First-principles data

reaction RuO(dmpd)* → Ru(dmpd)* + O* on Ru(10-11), dmpd: 2,4-dimethylpentadienyl | optB88-vdW//rev-vdW-DF2 (remark: this method puts whole depositions too far uphill) | reaction energy at infinite separation of the adsorbed species -0.45 eV
NiTaP (Pnma, #62), at the r2SCAN equilibrium geometry, lattice constants ordered b < a < c | r2SCAN + Boltzmann transport with a constant mean free path (remark: not checked against measurements) | transverse orbital magnetoresistance ratio averaged over three axes for field times mean free path of 100 T nm 7.1 % | transverse orbital magnetoresistance ratio averaged over three axes for field times mean free path of 1000 T nm 190 % | longitudinal orbital MR (three-axis average, field × mean free path = 100 T nm) 3.9 % | longitudinal orbital MR (three-axis average, field × mean free path = 1000 T nm) 45 %
atomic Cl adsorbed on Al-terminated RuAl(100) precovered with 20.5 O per nm², 1.07 nm² cell | RPBE//rev-vdW-DF2 (remark: the same calculation in rev-vdW-DF2 missed its lab check on clean surfaces; the surface itself rearranges; the layer rearranges into a lower form than its reference; may include a further rebuilding of the surface) | adsorption energy, with more negative values meaning stronger binding -2.40 eV | ΔΔE_ads vs. clean surface (positive = weaker binding) 1.51 eV
Al(CH3CH(CH2)CH3)Cl2 adsorbed on Al/Ir-terminated IrAl(110) | rev-vdW-DF2 | shortest interfacial Al–Ir bond, adsorbate Al to surface Ir 2.45 Å | nearest-neighbor distance from adsorbate Al to surface Al 3.02 Å | shortest interfacial Cl–Al bond, adsorbate Cl to surface Al 2.46 Å | shortest interfacial Cl–Ir bond, adsorbate Cl to surface Ir 2.59 Å | intra-adsorbate Al–C bond length 1.98 Å | largest C-C bond length inside the adsorbate 1.54 Å
one W atom on free-standing graphene with a four-atom vacancy (one C plus its three nearest neighbours removed) whose 6 rim atoms each carry one H | r2SCAN+rVV10 (remark: this method missed its lab check) | penetration transition-state energy vs. free atom -1.71 eV | E_f of the penetration transition state (μ_W = bulk W) 6.65 eV | ΔE_TS for passing through the sheet (ref. adatom on pristine sheet) -1.11 eV
wurtzite AlN (P63mc), O on N's site, charge 0, spin 1/2, about Cs symmetry, nucleus: Al with 4 N at 1.89 to 1.92 Å, 2.95 Å from the atom with the most spin | DFT-HSE06 (remark: this charge is never the stable one; the isotropic part lacks core polarization) | ²⁷Al principal hyperfine constant A_ii (smallest in magnitude) -3.75 MHz | ²⁷Al principal hyperfine constant A_ii (middle in magnitude) -12.9 MHz | largest-magnitude principal value of the ²⁷Al hyperfine tensor -13.1 MHz
MFM capacitor at V = 0 (film: Pca21 HfO2 (001), both electrodes: MoN (0001) with Mo termination), single-domain film of 8 cation layers, sharp interfaces, MoN (NiAs structure) strained to the film lattice, P relative to cubic fluorite | spin-polarized r2SCAN+rVV10 on geometries relaxed without spin (remark: the same calculation in HSE06 missed its lab check; the electrode is strained by up to 5.7%) | electron injection barrier at the electrode from which the polarization points away 1.71 eV | electron Schottky barrier height with polarization pointing toward the interface 2.17 eV | hole Schottky barrier height with polarization pointing away from the interface 3.28 eV | Φ_p (P pointing toward the interface) 2.82 eV
a-Si3N4 with an areal density of 4.3 per nm² for NH2 and 4.3 per nm² for NH, reaction N-H* + MoO2Cl2 → N-MoO2Cl* + HCl at a full inhibitor layer of butylamine (bound by BuNH2 → C4H11N*; 1.7 per nm²), supercell area of 1.16 nm² | optB88-vdW//r2SCAN+rVV10 (remark: not checked against measurements; its edge-sharing tetrahedra may be unusually reactive; one patch of a glass that a learned potential made; the separated products may be too high; the slab has a lower form) | reaction energy from the separated reactants to the separated products -0.30 eV
amorphous InZnO_x (In/Zn = 5/1), In atom (bonded to 5 O; 2.29 Å from the defect) at an O vacancy (charge +2; the missing O was bonded to 4 In; nearest metals In at 2.3 Å, In at 2.5 Å, In at 2.6 Å, In at 2.7 Å and Zn at 3.2 Å) | HSE06 on r2SCAN geometries (remark: such values missed their lab check, which had only other elements; a learned potential made the glass) | nuclear quadrupole interaction constant C_Q(¹¹⁵In) 327 MHz
SiH2Cl on Ni/Si-terminated NiSi(111) with preadsorbed acac (1.9 nm⁻²), 1.54 nm² cell, acac: acetylacetonate | rev-vdW-DF2 (remark: this method missed its lab check on clean surfaces; the clean surface's cell may differ in width) | ΔΔE_ads vs. clean surface (positive = weaker binding) 0.21 eV
slab model of the orthorhombic Pca21 Hf0.5Zr0.5O2 (001) surface (free-standing, 6 cation layers), polar axis c, Hf and Zr in alternate planes, 1×2 cell, with 2 × (OH⁻ added on the positive face and H⁺ added on the negative face), doped with 2 N for O and 1 O vacancy per 53 Å² cell, dopants in the outermost cation layer at the polarization's positive face | PBEsol on r2SCAN+rVV10 geometries (remark: the same calculation in r2SCAN+rVV10 missed its lab check; includes a lasting rearrangement of the host; includes the doped film's leaving its phase with the dopants in the middle) | dopant E_seg vs. mid-film position (favorable if negative) -0.301 eV per N
zinc-blende InP, substitutional Si impurity at the In site, q = +1, defect density 1×10²⁰ cm⁻³, RTA at 300 K, without phonon-carrier scattering | PBEsol (partly with r2SCAN force constants) + T-matrix and Boltzmann transport (remark: the same calculation in r2SCAN missed its lab check on dopants that give free carriers; the defect's scattering is probably a little low) | frequency below which phonons contribute 50% of κ_L 1.2 THz | phonon mean free path ℓ at which the normalised accumulated κ is 50% 490 nm
hydroxylated m-HfO2(001) with 7.6 bridging OH/nm², band of the O-H stretch of hydrogen-bonded OH bonded to two Hf (the lower in wavenumber of 2 such; one mode per cell) at the reacting site after the step O-H* + SiMe3(NMe2) → O-SiMe3* + HNMe2, simulation cell of 1.1 nm² | r2SCAN+rVV10 (remark: such values missed their lab check in r2SCAN+rVV10; the product may have lower forms; rough for a hydrogen-bonded group) | Morse-estimated fundamental ν_01 2993 cm-1
OH-terminated amorphous Al2O3 (7.2 OH nm⁻²), reaction [C4H9O3P]H* + HfCl4 → [C4H9O3P]HfCl3* + HCl at a full inhibitor layer of butylphosphonic acid (bound by BuPO3H2 + OH* → PC4H10O3* + H2O; 5.4 per nm²), less one molecule per cell,, supercell area of 1.11 nm² | optB88-vdW//r2SCAN+rVV10 (remark: not checked against measurements; a chelated product may be lower; one patch of a glass that a learned potential made; the reference layer relaxed to a lower form; the slab has a lower form) | reaction energy from the separated reactants to the adsorbed products -0.44 eV | reaction energy from the separated reactants to the separated products -0.32 eV
bare cubic TaN(100), distorted, butylphosphonic acid adsorbed, supercell area of 1.54 nm² | RPBE//r2SCAN+rVV10 (remark: not checked against measurements; a structure isn't fully relaxed; its electronic state is in doubt; the adsorbed molecule has all but reacted; the ideal slab's distortion is peculiar to this cell) | energy of molecular adsorption, with negative values meaning bound -1.00 eV
dissociation step *RhH(PF3)2 → *RhH(PF3) + *PF3 on the (110) facet of RhAl terminated by both Al and Rh | harmonic transition-state theory on rev-vdW-DF2 (remark: this method missed its lab check on barriers; no saddle, as the path falls straight to the products) | log₁₀ of the forward rate constant k_f (s⁻¹) at 200 °C 6.6 | log₁₀ of the forward rate constant k_f (s⁻¹) at 300 °C 7.8 | log₁₀ of the forward rate constant k_f (s⁻¹) at 400 °C 8.6 | common logarithm of the rate constant of the back reaction in s⁻¹ per site, at 300 °C and unit coverages 3.9